Simulation summary

We ran r2SCAN+rVV10 on In16Nb15ReO48 (space group R3) and found that its calculated E_gap is 0.00 eV.
We ran r2SCAN+rVV10 on ZnYCsTe₃ (space group Cmcm) and found that its net magnetization is 0.00 μB per atom.
When GaRh₁₅Mn₁₆Si₁₆ (space group Cm) is calculated with GGA-PBEsol, the bulk modulus K is 167 GPa.
When ScHo₃O₆ (space group Ia3̄) is calculated with HSE (remark: 4f moments left out), the net magnetization is 0.00 μB per atom.
We ran r²SCAN on a TlLaLi(101̄1) slab (space group P6̄m2) (remark: on the Li side of (10−11), next to La and Li) and found that its r2SCAN CH₄* dissociation barrier is 1.14 eV, its DFT-r2SCAN reaction barrier for CH₄ dissociation starting from the free molecule and clean surface is 1.02 eV, its final-state energy for CH₄ dissociation onto adjacent sites (r2SCAN) is 0.08 eV and its ETS for CH₄ dissociation in r2SCAN is 1.02 eV.
When the (112) surface of Ca3Mg7Pt4 (space group C2/m) is calculated with r²SCAN, the surface energy σ is 0.90 J/m2.
When the H interstitial in orthorhombic ruthenium sesquisilicide is calculated with r²SCAN, the V(host + one H atom) − V(host) is 1.8 Å^3 and the net spin moment change of the simulation cell after inserting one hydrogen atom is 0.00 μ_B.
When InGeTe₂ (space group R3̄m) is calculated with r²SCAN, the G-modulus is 22 GPa and the E is 57 GPa.
We ran r²SCAN on Ta₅Ge₃B (space group P6₃/mcm) and found that its E_form is -0.50 eV/atom.
When a sulvanite-type copper tantalum sulfide(100) slab (space group P4̄3m) is calculated with the study of adsorption in HSE06+D4 (starting from r2SCAN's structures), the energy of adsorption of hydrogen from D4-corrected HSE06 is 0.90 eV.
We ran r2SCAN+rVV10 on a Bi₂InTe(310) slab (space group P4/mmm) and found that its surface energy σ is 0.41 J/m2.
When Ir₂ScBa₃O₉ (space group P6₃/mmc) is calculated with r²SCAN (remark: the magnetic order is undecided), the max. atomic moment is 0.14 μ_B, the saturation magnetic polarisation Js is 0.04 T, the Fermi-level spin polarization magnitude is 19 % and the energy change from FM to the most stable non-FM ordering is 1 meV per magnetic atom.
When the (2-1-14) surface of LiCaAlF6 (space group P-31c) is calculated with r²SCAN, the surface energy σ is 0.71 J/m2.
We ran GGA-PBEsol on orthorhombic nickel germanide and found that its E_form is -0.37 eV/atom.
We ran r²SCAN on RhSc₃C₄ (space group C2/m) and found that its surface energy of the most stable facet and termination is 1.56 J/m2 and its work function of the most stable termination of the lowest-energy surface is 3.54 eV.
When an antiperovskite AlLa₃N(100) slab (space group Pm3̄m) is calculated with r²SCAN, the ΔE_ads of undissociated NH₃ at the r²SCAN level is -0.66 eV.
We ran r²SCAN on NbZn5 (space group P4/mmm) and found that its net magnetization is 0.00 μB per atom.
We ran r²SCAN on a Pd₂CaSi(101) slab (space group Pnma) and found that its surface energy σ is 1.11 J/m2.
When the (010) surface of K2SO4 (space group Pnma) is calculated with r²SCAN, the surface energy σ is 0.35 J/m2.
When Ca₂SrO₃ (space group P3̄m1) is calculated with r²SCAN, the bulk modulus K is 108 GPa.
We ran r²SCAN on a neutral Se vacancy in CuGaSnSe4 (space group I-4) and found that its net moment change per monovacancy (ΔM_vac) is 0.00 μ_B.
We ran band alignment in G0W0 (on r2SCAN's bands) on a t-barium tetrafluorostannate(001) slab and found that its IP (G0W0) is 7.68 eV and its electron affinity from one-shot GW is 1.64 eV.
We ran r2SCAN, from the Fermi surface on Ta2Rh5Ge (space group Pbam) and found that its mean plasma frequency is 2.60 eV.
When In₂Pd₃Ba (space group P6/mmm) is calculated with r²SCAN, the E_form is -0.69 eV/atom.